Computed values

1. zeta-Ta4C3 (R-3m): DFT (LDA) density of electronic states g(E) within roughly 0.4 eV on either side of the Fermi level 0.260 states/eV per atom
2. Au4In4SnBi (P3m1), m/n superlattice, m = 1, n = 1: DFT (PBEsol) volume 24.3 A^3/atom